{"compound": "MoTe2 (molybdenum ditelluride)", "system": "isolated sheet", "method": "HSE", "calculated band gap [eV]": 1.53}